Relaxed structures from a DFT study of an N vacancy near the interface of pseudomorphic Al0.25Ga0.75N on GaN(0001)

They can include metastable forms and reference structures, such as a clean host or a free molecule. Learned potentials proposed many of the starting structures, and made any amorphous part.

A reaction's end (Al20Ga140H2N159, charge +1), relaxed in HSE06:
321
Lattice="12.7344 0 0 0 11.0283 0 0 0 25.7721" pbc="T T T"
N 3.18 1.841 0.672
N 6.362 1.842 0.716
N 9.545 1.841 0.672
N 12.73 1.843 0.718
N 1.586 4.597 0.718
N 4.773 4.596 0.715
N 7.952 4.597 0.715
N 11.139 4.597 0.719
N 3.18 7.358 0.718
N 6.363 7.356 0.67
N 9.546 7.357 0.715
N 12.73 7.355 0.675
N 1.59 10.111 0.716
N 4.77 10.111 0.716
N 7.956 10.111 0.713
N 11.136 10.111 0.718
Ga 1.593 0.924 1.341
Ga 4.766 0.924 1.341
Ga 7.96 0.924 1.34
Ga 11.133 0.924 1.341
Ga 3.18 3.673 1.341
Ga 9.546 3.673 1.341
Ga 1.583 6.439 1.342
Ga 4.777 6.438 1.339
Ga 7.95 6.439 1.339
Ga 11.143 6.439 1.342
Ga 6.364 9.187 1.34
Ga 12.731 9.187 1.341
Ga 6.363 3.679 1.353
Ga 12.73 3.679 1.354
Ga 3.18 9.193 1.354
Ga 9.546 9.192 1.353
N 1.594 0.92 3.297
N 4.773 0.92 3.297
N 7.961 0.92 3.295
N 11.142 0.92 3.296
N 0 3.676 3.305
N 3.183 3.674 3.297
N 6.367 3.676 3.304
N 9.551 3.674 3.296
N 1.59 6.434 3.298
N 4.777 6.434 3.295
N 7.958 6.434 3.294
N 11.145 6.435 3.297
N 0 9.188 3.297
N 3.184 9.19 3.305
N 6.367 9.188 3.295
N 9.551 9.19 3.303
Ga 0.001 1.837 3.932
Ga 3.184 1.838 3.935
Ga 6.368 1.837 3.93
Ga 9.552 1.838 3.933
Ga 1.593 4.595 3.933
Ga 4.774 4.595 3.93
Ga 7.961 4.596 3.929
Ga 11.142 4.596 3.932
Ga 0.001 7.352 3.936
Ga 3.184 7.35 3.93
Ga 6.368 7.351 3.932
Ga 9.551 7.351 3.931
Ga 1.591 10.11 3.932
Ga 4.777 10.109 3.931
Ga 7.959 10.109 3.928
Ga 11.144 10.11 3.931
N 0.006 1.836 5.89
N 3.188 1.836 5.892
N 6.373 1.835 5.888
N 9.558 1.836 5.888
N 1.597 4.593 5.891
N 4.778 4.593 5.888
N 7.965 4.593 5.886
N 11.148 4.593 5.889
N 0.005 7.35 5.892
N 3.187 7.348 5.888
N 6.372 7.347 5.887
N 9.556 7.349 5.888
N 1.595 10.108 5.889
N 4.78 10.106 5.889
N 7.965 10.105 5.884
N 11.148 10.107 5.888
Ga 1.596 0.916 6.521
Ga 4.781 0.916 6.518
Ga 7.967 0.915 6.513
Ga 11.149 0.916 6.52
Ga 0.004 3.674 6.522
Ga 3.188 3.674 6.521
Ga 6.373 3.676 6.515
Ga 9.556 3.674 6.519
Ga 1.596 6.43 6.522
Ga 4.779 6.43 6.519
Ga 7.965 6.43 6.519
Ga 11.147 6.43 6.521
Ga 0.004 9.188 6.521
Ga 3.186 9.185 6.516
Ga 6.375 9.185 6.514
Ga 9.557 9.187 6.519
N 1.601 0.914 8.484
N 4.786 0.912 8.481
N 7.974 0.912 8.47
N 11.155 0.914 8.479
N 0.008 3.672 8.485
N 3.191 3.671 8.484
N 6.376 3.676 8.475
N 9.56 3.672 8.478
N 1.599 6.427 8.483
N 4.782 6.427 8.479
N 7.969 6.428 8.477
N 11.151 6.429 8.48
N 0.009 9.186 8.48
N 3.188 9.181 8.476
N 6.381 9.18 8.47
N 9.562 9.185 8.479
Ga 0.009 1.833 9.111
Ga 3.194 1.832 9.104
Ga 6.388 1.836 9.088
Ga 9.563 1.834 9.103
Ga 1.599 4.591 9.112
Ga 4.784 4.591 9.107
Ga 7.97 4.591 9.108
Ga 11.149 4.592 9.111
Ga 0.007 7.348 9.11
Ga 3.191 7.344 9.111
Ga 6.377 7.343 9.105
Ga 9.559 7.346 9.11
Ga 1.599 10.103 9.108
Ga 4.787 10.092 9.089
Ga 7.969 10.103 9.103
Ga 11.153 10.105 9.11
N 6.403 1.837 11.043
N 4.794 10.078 11.045
N 0.015 1.831 11.077
N 3.205 1.826 11.079
N 9.57 1.834 11.061
N 1.605 4.59 11.08
N 4.782 4.588 11.074
N 7.972 4.589 11.069
N 11.151 4.592 11.074
N 0.01 7.349 11.071
N 3.193 7.341 11.075
N 6.377 7.335 11.064
N 9.561 7.343 11.071
N 1.602 10.105 11.074
N 7.97 10.101 11.064
N 11.158 10.105 11.072
Ga 4.828 0.888 11.625
Ga 1.601 0.91 11.69
Ga 7.985 0.91 11.69
Ga 11.153 0.913 11.703
Ga 0.006 3.673 11.697
Ga 3.194 3.673 11.691
Ga 6.38 3.67 11.686
Ga 9.561 3.668 11.702
Ga 1.597 6.432 11.707
Ga 4.786 6.426 11.707
Ga 7.97 6.425 11.703
Ga 11.153 6.431 11.706
Ga 0.01 9.184 11.708
Ga 3.195 9.181 11.688
Ga 6.387 9.169 11.692
Ga 9.564 9.183 11.69
N 4.835 0.882 13.566
N 6.369 3.667 13.644
N 3.192 9.187 13.646
N 9.566 9.184 13.643
N 1.653 0.942 13.69
N 8.019 0.923 13.654
N 11.132 0.934 13.668
N 3.191 3.611 13.694
N 9.557 3.638 13.668
N 0.005 3.675 13.652
N 1.569 6.445 13.673
N 4.806 6.432 13.678
N 7.939 6.438 13.667
N 11.182 6.451 13.671
N 6.391 9.128 13.657
N 0.018 9.164 13.677
Al 3.285 1.777 14.052
Ga 0.006 1.845 14.284
Ga 6.407 1.827 14.25
Al 9.566 1.836 14.262
Ga 1.587 4.593 14.286
Ga 4.779 4.578 14.289
Ga 7.963 4.587 14.282
Ga 11.144 4.598 14.285
Ga 3.187 7.349 14.285
Al 6.377 7.331 14.264
Ga 9.556 7.349 14.283
Al 0.005 7.357 14.268
Ga 1.609 10.113 14.29
Ga 4.805 10.076 14.252
Ga 7.976 10.097 14.273
Ga 11.149 10.108 14.283
H 3.786 1.46 15.698
N 9.538 1.848 16.159
N 6.407 1.871 16.217
N 12.665 1.896 16.242
N 1.504 4.642 16.244
N 7.905 4.572 16.241
N 11.149 4.595 16.244
N 6.361 7.322 16.163
N 3.172 7.403 16.246
N 9.54 7.388 16.241
N 12.72 7.39 16.166
N 4.775 10.043 16.218
N 7.991 10.085 16.235
N 11.106 10.103 16.244
N 4.748 4.534 16.257
N 1.639 10.163 16.259
H 2.482 2.254 16.736
Ga 4.908 0.835 16.802
Ga 7.987 0.914 16.844
Al 6.351 3.667 16.847
Ga 9.532 3.675 16.848
Ga 7.95 6.426 16.85
Ga 6.391 9.144 16.844
Al 3.188 9.207 16.849
Al 9.549 9.187 16.843
Ga 11.088 0.928 16.855
Al 12.697 3.701 16.855
Ga 4.769 6.442 16.852
Ga 1.555 6.492 16.857
Ga 11.138 6.453 16.851
Ga 12.721 9.205 16.857
Ga 1.415 0.928 16.959
Ga 3.084 3.834 16.961
N 4.702 0.959 18.731
N 6.348 3.684 18.734
N 12.719 3.687 18.746
N 3.169 9.201 18.736
N 9.54 9.197 18.735
N 7.971 0.943 18.799
N 11.087 0.947 18.81
N 9.534 3.645 18.804
N 1.543 6.471 18.812
N 4.796 6.461 18.804
N 7.915 6.457 18.804
N 11.164 6.462 18.806
N 6.355 9.161 18.798
N 12.722 9.166 18.808
N 1.579 0.936 18.865
N 3.163 3.683 18.867
Al 9.528 1.847 19.418
Al 3.155 1.857 19.409
Ga 6.349 1.857 19.402
Ga 4.785 4.612 19.442
Ga 7.939 4.598 19.415
Ga 11.127 4.604 19.419
Ga 3.173 7.369 19.42
Al 6.358 7.36 19.414
Ga 9.538 7.367 19.416
Al 12.716 7.366 19.421
Ga 1.583 10.096 19.443
Ga 4.753 10.112 19.403
Ga 7.956 10.11 19.414
Ga 11.119 10.114 19.421
Ga 12.689 1.868 19.453
Ga 1.544 4.622 19.454
N 3.173 1.845 21.292
N 9.535 1.845 21.302
N 6.355 7.36 21.298
N 12.722 7.362 21.305
N 6.348 1.879 21.354
N 12.715 1.887 21.392
N 1.54 4.589 21.393
N 4.8 4.587 21.384
N 7.913 4.582 21.368
N 11.16 4.585 21.372
N 3.174 7.398 21.372
N 9.539 7.396 21.369
N 1.613 10.094 21.385
N 4.732 10.105 21.354
N 7.98 10.097 21.366
N 11.098 10.098 21.373
Ga 1.587 0.932 21.982
Ga 4.754 0.931 21.98
Ga 7.951 0.929 21.975
Ga 11.115 0.928 21.989
Ga 3.172 3.675 21.982
Al 6.357 3.68 21.981
Ga 9.537 3.674 21.981
Al 12.715 3.688 21.997
Ga 4.774 6.449 21.987
Ga 7.94 6.444 21.978
Ga 11.137 6.446 21.982
Ga 1.572 6.454 21.991
Al 3.176 9.198 21.983
Ga 6.356 9.19 21.974
Al 9.538 9.196 21.98
Ga 12.719 9.188 21.989
N 1.618 0.945 23.933
N 4.732 0.944 23.929
N 7.982 0.944 23.927
N 11.097 0.943 23.938
N 3.175 3.641 23.932
N 9.541 3.642 23.933
N 6.359 3.678 23.869
N 12.723 3.683 23.881
N 1.55 6.461 23.939
N 4.802 6.459 23.935
N 7.916 6.457 23.93
N 11.168 6.459 23.934
N 3.179 9.196 23.87
N 6.357 9.157 23.926
N 9.541 9.195 23.869
N 12.725 9.156 23.938
Al 3.175 1.843 24.548
Ga 6.359 1.847 24.539
Al 9.54 1.843 24.547
Ga 12.725 1.848 24.541
Ga 1.58 4.599 24.541
Ga 4.773 4.596 24.537
Ga 7.946 4.597 24.538
Ga 11.136 4.599 24.543
Ga 3.177 7.364 24.542
Al 6.36 7.358 24.546
Ga 9.542 7.362 24.538
Ga 1.59 10.112 24.539
Ga 4.764 10.112 24.539
Ga 7.955 10.112 24.535
Ga 11.128 10.111 24.542
Al 12.726 7.358 24.552
